Calculated properties

r2SCAN run on O interstitial near the o-HfO2(100)/a-SiO2 interface, 0.1 Å into the orthorhombic HfO2 from interface 1, bonded to 1 Hf + 1 O at charge +1, bonded to 1 Hf + 1 Si at charge -2 (remark: one site in one model; shallow levels aren't counted) finished: most stable charge state for E_F at the valence band maximum of orthorhombic HfO2 = 1 e, favored charge state at E_F = E_C of orthorhombic HfO2 = -2 e
r2SCAN+rVV10//rev-vdW-DF2 run on chd adsorbed on Ru(0001) precovered with 3.1 Me-amd per nm², 1.59 nm² cell, Me-amd: N,N'-dimethylacetamidinate, chd: 1,3-cyclohexadiene (remark: the same calculation in rev-vdW-DF2 missed its lab check on clean surfaces; the clean surface's cell may differ in width; it binds differently on the clean surface) finished: E_ads − E_ads(clean surface), positive if weaker = 2.40 eV
r2SCAN run on In-Ga-Zn oxide (amorphous, 10:1:1 metal atomic ratio), O atom (bonded to 4 In; 3.59 Å from the defect) at an O vacancy (charge +2; the missing O was bonded to 2 In and 1 Ga; nearest metals Ga at 1.3 Å, In at 2.4 Å, In at 2.5 Å, Zn at 2.9 Å and In at 3.3 Å) (remark: such values missed their lab check; a learned potential made the glass; includes a lasting rearrangement of the glass; the sign means little, as η is near 1) finished: ¹⁷O quadrupole coupling constant (C_Q) = -1.05 MHz, η (EFG) = 0.96
r2SCAN run on amorphous InZnO_x (In/Zn = 5/1), O atom (bonded to 3 In and 1 Zn at 1.98 to 2.25 Å), quenched structure 7, no defects (remark: such values missed their lab check; a learned potential made the glass) finished: ¹⁷O quadrupole coupling constant (C_Q) = 1.81 MHz, η (EFG) = 0.35
HSE06 ΔSCF run on amorphous Al2O3 on an amorphous InGaZnO4 substrate, Al atom (bonded to 3 O at 1.70 to 1.78 Å and 1 F at 1.76 Å; bonded to the added F; 2.0 Å into the amorphous Al2O3 from the interface) at an O vacancy with added H and F (charge +2; 0.1 Å into the amorphous Al2O3 from the interface) in a stack (remark: atoms' shifts narrowly missed their lab check; one small model of the interface; includes a wider rearrangement of the stack; the frozen core made Al's shifts 12% off in test molecules) finished: Al 2p core-level shift with respect to the mean binding energy in the interior of a-Al2O3 without the defect = 0.87 eV
DD-PBE0 on HSE06 geometries run on monoclinic ZrO2 (P2_1/c), Pd-on-Zr substitution, charge +1, spin 1/2, about C1 symmetry, nucleus: O with 1 Pd at 2.00 Å and 2 Zr at 2.36 to 2.39 Å, with the most spin (remark: a lower, rearranged state exists) finished: isotropic hyperfine parameter a for ¹⁷O = -51.4 MHz, ¹⁷O anisotropic HFCC A_aniso (A∥ = A_iso + 2A_aniso) = -124 MHz, ¹⁷O quadrupole coupling constant = -12.1 MHz, atomic spin population (Voronoi partitioning) = 0.851 electrons
r2SCAN ΔSCF run on HfZrO4 (Pc), W-on-Hf substitution paired with a N-on-O substitution, polar orthorhombic phase, Hf and Zr in alternate (001) planes, charge +3, on the O site with 2 Hf at 2.04 to 2.13 Å and 1 Zr at 2.17 Å, atom: W with 1 N at 1.86 Å and 6 O at 1.90 to 2.22 Å, part of the defect (remark: such values missed their lab check, which had only other elements) finished: W 4f XPS chemical shift vs. W on the Hf site (q = +2) = -0.65 eV, W 4f initial-state CLS vs. W_Hf (q = +2) = -0.64 eV, final-state screening term in ΔE_B(W 4f) relative to W_Hf(q = +2) = -0.01 eV
HSE06 ΔSCF on r2SCAN geometries run on amorphous InGaO_x (In/Ga = 2/1), O atom (neighbours Ga at 1.83 Å (which has 4 O), In at 2.10 Å (6 O), In at 2.40 Å (5 O); 2.37 Å from the defect) at interstitial H (charge -1; as H on metal; nearest metals In at 1.9 Å, In at 2.0 Å, In at 2.3 Å, Ga at 3.2 Å and In at 3.3 Å) (remark: not checked against measurements; a learned potential made the glass; usually not the lowest form at this charge; without the cell's charged background, about 0.2 eV higher per unit of positive charge) finished: O 1s core-level shift (CLS) from the mean O binding energy in the pristine film = -0.76 eV
RPBE//rev-vdW-DF2 run on Hf(CH3O)(MeCp)2(NH2) adsorbed on Hf/N-terminated HfN(100) (remark: the same calculation in rev-vdW-DF2 missed its lab check) finished: formation energy with Hf(s), CH4(g), H2O(g), NH3(g) and H2(g) as reference species = 12.30 eV
rev-vdW-DF2 run on bare β-Ga2O3(010), ordered monolayer of the sulfonic acid C4H10O3S (R-SO3H → RSO3* + H*, R = butyl, H* on a surface anion) (remark: this kind of calculation missed its lab check) finished: energetically most favorable coverage on a per-molecule basis (out of 1.46, 2.91 and 4.37) = 1.46 molecules/nm²
rev-vdW-DF2 on r2SCAN+rVV10 geometries run on BPSG with an atomic ratio B:P:Si = 3:2:14 (modeled as Si28B6P4O75), reaction Si-O + CH3OH → Si-OCH3 + H-O of one molecule with one Si-O bond, via the lowest-energy TS located among the bonds studied (remark: barely checked against measurements; the glass is a bond-switching model; probably about 0.2 eV too low, to judge by coupled cluster on molecules; a higher saddle may lie on the way) finished: activation energy relative to the molecule's lowest-energy state next to the bond = 0.60 eV
HISS run on O vacancy near the interface of SiO2 on Si-strained Si0.75Ge0.25(110), 2.4 Å inside amorphous SiO2 from interface 1, site coordinated by 2 Si, Fermi level at the valence band maximum of Si0.75Ge0.25, relative to O2 molecules (remark: one site in one model; not checked against measurements) finished: defect formation energy in charge state +1 = 8.36 eV, defect formation energy in charge state 0 = 5.95 eV
r2SCAN run on In-Ga-Zn oxide (amorphous, 2:3:1 metal atomic ratio), In atom (bonded to 5 O; 3.22 Å from the defect) at an O vacancy (charge 0; the missing O was bonded to 1 In and 2 Ga; nearest metals Ga at 1.7 Å, Ga at 1.8 Å, In at 2.6 Å, In at 3.2 Å and Zn at 3.5 Å) (remark: such values missed their lab check, which had only other elements; a learned potential made the glass) finished: QCC C_Q for In-115 = 131 MHz, η (EFG) = 0.63
CCSD(T)//ωB97X-D3(BJ) run on the gas-phase dissociation GeCl2(NMe2) → GeCl2 + NMe2 (remark: not checked against measurements) finished: BDE at 0 K = 1.29 eV
r2SCAN + Kubo-Greenwood on PBEsol geometries run on Cu (Fm-3m), Pt randomly substituted for Cu, mean over directions with stationary atoms, 12.0 defects for every 100 sites of the host lattice (remark: spin-orbit coupling, which is left out, would probably raise it) finished: residual resistivity ρ_0 = 16.6 μΩ cm, residual resistivity per unit defect concentration = 1.4 μΩ cm per % of sites
r2SCAN ΔSCF on r2SCAN+rVV10 geometries run on bare β-Si3N4 (0001) surface, C atom (in C8H19N2Si; bonded to 3 H and C; one of 6 alike) of reacted SiH2(NHtBu)2 (split into C8H19N2Si (on N and Si), H (on Si) and 2 × H (on N)), θ = 0.67 nm⁻² (remark: its lab check passed, but had no case like this; the surface is metastable, as it has a lower form; other products may be lower) finished: C 1s core ionization energy (relative to the vacuum level of the surface with no adsorbate, calibrated using one experimental peak) = 289.82 eV
r2SCAN+rVV10//rev-vdW-DF2 run on reaction Co(cyclo[C(CHCH3)CHCHCHCH])* → Co* + cyclo[C(CHCH3)CHCHCHCH]* on Co/Si-terminated CoSi2(110) (remark: this method puts whole depositions too far uphill; the surface itself rearranges) finished: ΔE of reaction with adsorbates at infinite separation = -0.59 eV
PBEsol run on antipolar orthorhombic (Pbca) ZrO2 with Se on 6.25% of the anion sites, no external stress, supercell composition Zr32O60Se4 (remark: not checked against measurements) finished: energy relative to the polar orthorhombic Pca2_1 phase = 0.8 meV per formula unit
DLPNO-CCSD(T)/CBS//B3LYP-D4 plus ωB97M-V/SMD solvation run on the aqueous cleavage of the Si-Si bond of SiH(SiH3)2-SiH3 (a cluster model of silicon) by F⁻, 3 further explicit waters, etchant at 1 mol/L, associative path (remark: this method missed its lab check) finished: Gibbs energy change ΔG for forming the prereaction complex from the separated reactants at 25 °C = 35.1 kJ mol⁻¹, ΔG of the first intermediate (adduct) vs. separated reactants at 25 °C = 68.6 kJ mol⁻¹, ΔG(IM2) relative to isolated reactants (bond cleaved, new group on central atom, T = 25 °C) = 118.6 kJ mol⁻¹, third transition-state free energy at 25 °C for silicon–oxygen bond formation with hydrogen transfer, referenced to infinitely separated reactants = 126.1 kJ mol⁻¹, free energy of the product complex with respect to the isolated reactants at 25 °C = -0.3 kJ mol⁻¹
PBEsol on HSE06 geometries run on monoclinic HfO2, S-on-O substitution paired with a S-on-O substitution, charge -1, spin 1/2, on the O site with 3 Hf at a mean 2.08 Å and the O site with 3 Hf at a mean 2.08 Å, about C1 symmetry, nucleus: Hf with 7 O at 2.04 to 2.20 Å, 4.02 Å from the atom with the most spin finished: atomic spin population (Voronoi partitioning) = 0.020 electrons
G0W0@ωB97X-D3(BJ)//ωB97X-D3(BJ) run on gaseous SiMeF, name: fluoro(methyl)silicon finished: electron binding energy of occupied level 1, numbered downward from the highest with degenerate levels taken together = 9.2 eV, electron binding energy of occupied level 2, numbered downward from the highest with degenerate levels taken together = 13.7 eV, electron binding energy of occupied level 3, numbered downward from the highest with degenerate levels taken together = 14.5 eV, electron binding energy of occupied level 4, numbered downward from the highest with degenerate levels taken together = 15.8 eV, electron binding energy of occupied level 5, numbered downward from the highest with degenerate levels taken together = 18.1 eV
PBEsol run on Sn_6/H:Si(100)-(2×1), each dimer atom singly H-capped, best structure from the search, no reaction with the substrate (remark: the same calculation in r2SCAN+rVV10 missed its lab check; rests on an intact structure that is metastable against reacting with the surface) finished: energy required to break up into separate 3- and 3-atom clusters on the surface = 3.53 eV
HSE06 run on F-decorated V_N near the interface between Al2SiO5 and GaN(0001), 1.5 Å into the GaN from its (0001) gallium-face interface with Al2SiO5 (interface 1) (remark: one site in one model) finished: integrated spin density in charge state +2 = 0.00 Bohr magnetons, shortest bond length of the F atom, to Ga, charge state +2 = 2.036 Å, partial charge of the fluorine atom from intrinsic atomic orbitals, charge state +2 = -0.45 e
ωB97M-V/SMD//B3LYP-D4 run on second transition state in the aqueous oxidation of the Si-H bond of SiH(SiH3)(OH)-H (a cluster model of silicon) by peracetic acid, 3 further explicit waters, etchant at 1 mol/L, multistep oxidation; at this point: 2 H transfers finished: Wiberg bond index of the Si–H bond to the leaving group = 0.88, central Si atomic charge (IAO) = 0.88 e, IAO atomic charge on the departing H atom = -0.19 e
PBEsol on HSE06 geometries run on w-AlN, Mg-on-Al substitution paired with a B-on-Al substitution, charge +1, spin 1, about Cs symmetry, nucleus: Al with 4 N at 1.87 to 1.91 Å, 5.88 Å from the atom with the most spin, mean of 2 alike (remark: the isotropic part lacks core polarization) finished: isotropic hyperfine parameter a for ²⁷Al = -8.09 MHz, axial part b of the aluminum-27 hyperfine interaction (A∥ = A_iso + 2b) = 0.26 MHz
rev-vdW-DF2//r2SCAN+rVV10 run on Ta(NMe2)5 adsorbed on Ge(100)-(2×1), with one OH and one H on each dimer, and every OH on the same side of the row, molecularly adsorbed at 0.78 per nm² (remark: not checked against measurements; at best metastable, as a reacted form is lower in r2SCAN+rVV10) finished: adsorption energy, negative when adsorption is favourable = -0.78 eV
RPBE//rev-vdW-DF2 run on Al(CH3)2Cl adsorbed on Al-terminated γ-TiAl(110) precovered with 4.4 N(CH3)2 per nm², 1.37 nm² surface supercell (remark: the same calculation in rev-vdW-DF2 missed its lab check on clean surfaces; it binds differently on the clean surface) finished: E_ads − E_ads(clean surface), positive if weaker = 0.64 eV
r2SCAN+rVV10 run on bare Ta(110), surface Ta atom (bonded to 10 Ta, and to Si of the adsorbate; 0.1 Å above the adsorbate-free surface's top heavy atom) beside the adsorbed product of the step SiH3* → SiH2* + H* (earlier: SiH4 dissociates at its bond to H), coverage 0.81 per nm² (remark: the product may have lower forms) finished: length of the shortest tantalum–tantalum bond = 2.81 Å, maximum bond distance r_max(Ta–Ta) = 3.33 Å, Ta–Si(ads) bond length = 2.76 Å
HSE06 on HSE06+D3(BJ) geometries run on 1L WS2 covered by amorphous HfO2, Hf atom (bonded to 5 O at 1.90 to 2.12 Å; 2.2 Å from the defect's centre; 5.2 Å into the amorphous HfO2 from the interface) at an O vacancy (charge +2; 3.2 Å into the amorphous HfO2 from the interface) in a stack (remark: one small model of the interface) finished: ground-state IAO charge of Hf = 1.53 e
ωB97X-D3(BJ) run on prereaction complex for the ligand exchange Hf(CH3)I3(g) + Al(CH3)3(g) → Hf(CH3)2I2(g) + Al(CH3)2I(g), spin-zero state finished: d(Hf–I) for the bond broken by the reaction = 2.69 Å, bond order (Mayer) of the Hf–I bond broken on going from reactants to products = 1.26, d(Al–C) for the bond broken by the reaction = 2.04 Å, bond order (Mayer) of the Al–C bond broken on going from reactants to products = 0.71, Hf–C distance (bond formed in the reaction) = 2.53 Å, Hf–C Mayer BO (bond made in the reaction) = 0.48
r2SCAN+rVV10 + spin-orbit coupling run on Si on S's site in free-standing monolayer 1T-ZrS2 (remark: one charge is never the lowest in HSE06 (negative U); such values missed their lab check) finished: (1-/2-) defect level above the top of the valence band = 1.57 eV, (1-/2-) defect level below the bottom of the conduction band = -0.08 eV, ε(-1/-2) vs. vacuum = -5.19 eV
HSE06 run on rutile (TiO2), Y-on-Ti substitution, net spin moment: 1 μB for charge 0, 0 μB for charge -1 (remark: depends on the cell's size; the host itself traps this carrier about as well) finished: (0/1-) defect level above the top of the valence band = 0.29 eV, (0/1-) defect level below the bottom of the conduction band = 3.13 eV